Calculated properties

Calculations on an O atom (in Cl3MoO; bonded to Mo) of reacted MoOCl4 (split into Cl3MoO (on O and Ru) and Cl (on Ru)) on Ru(0001)-p(2×2)-O (θ = 1/4, hcp sites) (0.99 nm⁻² coverage) with PBEsol ΔSCF on r2SCAN+rVV10 geometries (remark: not checked against measurements; other products may be lower) yield a core-level O 1s binding-energy shift (relative to O bonded to Mo in gaseous MoOCl4, after adding the adsorbate-free surface's work function) of -3.54 eV. With r2SCAN, we obtain for the V_Al–O complex in Al$_{3}$Ti (space group I4/mmm) (lowest-energy Al site) (remark: not checked against measurements) a log10 of the vacancies per host atom needed to trap half of the O (100 °C) of -19.0, a log10 of the vacancies per host atom needed to trap half of the O (400 °C) of -10.8 and a log10 of the vacancies per host atom needed to trap half of the O (800 °C) of -7.0. Calculations on Ga$_{2}$O$_{3}$ (space group C2/m) (isostructural with β-Ga2O3, a > c > b, 104° between a and c, shear plane (100), shear direction [011], remaining stresses relaxed) with PBEsol (remark: the same calculation in r2SCAN missed its lab check) yield an ideal shear strength (first peak of the true stress) of 16.5 GPa. Calculations on a single N-for-O substitution in amorphous-phase In$_{2}$O$_{3}$ (on the site of a host O formerly bound to In (2.06 Å), In (2.08 Å), In (2.19 Å) and In (2.24 Å)) with HISS (remark: a learned potential made the glass; not checked against measurements, and a related check on crystals missed; a single hole may be bound too weakly; one site in one model) yield an effective correlation energy U of -0.36 eV. Calculations on Cl⁺ elimination from BiOCl⁺ in vacuum to yield BiO with ωB97M-V//ωB97X-D3(BJ) (remark: not checked against measurements) yield a dissociation energy at 0 K of 6.35 eV. Calculations on a free-standing (111) slab of monoclinic (P21/c) Hf$_{0.5}$Zr$_{0.5}$O$_{2}$ with 3 cation layers (alternating Hf and Zr planes, 4 H$_{2}$O adsorbed per 49 Å² cell on each surface) with PBEsol on r2SCAN+rVV10 geometries (remark: the same calculation in r2SCAN+rVV10 missed its lab check) yield a surface energy (mean of both faces, relative to the crystal and free H2O at 0 K) of -0.2 J/m² and an energy change from the bare film (per H2O taken up, negative if favorable) of -1.194 eV. With RPBE, we obtain for Mn solute at the Σ9 (111)/($\bar{1}$$\bar{1}$5)[1$\bar{1}$0] asymmetric tilt GB in fcc Cu (1 solute atom per 1.00 nm²) (remark: only its sign in r2SCAN was checked against measurements) a Rice-Wang change in the work of separation per solute atom (negative if embrittling) (solute at its most stable site on either fracture surface) of 0.18 eV. With HSE06 on r2SCAN geometries, we obtain for an O atom (bonded to 1 In and 2 Ga; 2.76 Å from the defect) at interstitial H (charge -1; as H on metal; nearest metals In at 1.9 Å, In at 2.0 Å, In at 2.8 Å, In at 3.1 Å and In at 3.4 Å) in amorphous In-Ga-Zn oxide (In:Ga:Zn = 2:2:1) (remark: such values missed their lab check; a learned potential made the glass; usually not the lowest form at this charge) a quadrupole coupling C_Q of ¹⁷O of 5.05 MHz. With r2SCAN, we obtain for AlRu (space group Pm$\bar{3}$m) (pure shear stress on the (112) plane in the [11$\bar{1}$] direction) (remark: run without spin, though a magnetic state lies lower at the highest stress; past the first instability in r2SCAN) a distance between the Ru-Al neighbours that the load stretches most (at 21% shear strain) of 2.853 Å, a distance between the Ru-Al neighbours that the load stretches most (at 24.5% shear strain) of 2.927 Å, a distance between the Ru-Al neighbours that the load stretches most (at 26.5% shear strain) of 2.970 Å, a distance between the Ru-Al neighbours that the load stretches most (at 28% shear strain) of 3.006 Å and a distance between the Ru-Al neighbours that the load stretches most (at 31.5% shear strain) of 3.091 Å. Calculations on the reaction Si-H* + HfCl4 → Si-Cl* + HfHCl3 at a full inhibitor layer of butylphosphonic acid (bound by BuPO3H2 + H* → PC4H10O3* + H2; 5.1 per nm²) on 2×1-reconstructed Si(100) with both atoms of each dimer terminated by one H apiece (cell footprint 1.18 nm², gas pressure set to 10 Pa) with transition-state theory on rev-vdW-DF2//r2SCAN+rVV10 (remark: not checked against measurements; no saddle was found; the products lie above the transition state; with estimated vibrations) yield a log10 of the net rate per site in s⁻¹, ignoring competing reactions (150 °C) of -24.0, a log10 of the net rate per site in s⁻¹, ignoring competing reactions (250 °C) of -18.5 and a log10 of the net rate per site in s⁻¹, ignoring competing reactions (350 °C) of -14.8. With r2SCAN+rVV10, we obtain for the reaction Mo(PhEt)2 → C16H19Mo* + H* (by C-H scission; Mo(PhEt)2 = bis(ethylbenzene)molybdenum) at a full inhibitor layer of pyridine (bound by pyridine → C5H4N* + ½ H2; 4.7 per nm²) on clean W(110) (1.48 nm² periodic slab model) (remark: not checked against measurements; a structure isn't fully relaxed; the inhibitors move aside, over an unknown barrier) a transition-state energy (relative to the separated reactants) of 1.32 eV, a shift of the transition-state energy by the inhibitor (inhibited less uninhibited surface, each at its best site) of 5.22 eV and a reaction energy (from the separated reactants to the adsorbed products) of 0.61 eV. Calculations on vacancy-mediated Cu diffusion in TiN (space group Fm$\bar{3}$m) (substitutional on the N site, paired with V_N) with optB86b-vdW on r2SCAN geometries (remark: not checked against measurements; activation energies built on it missed their lab check) yield a migration barrier (in all three dimensions) of 2.86 eV and a top of the highest hop in which the guest moves (above the lowest guest-vacancy pair) of 1.97 eV.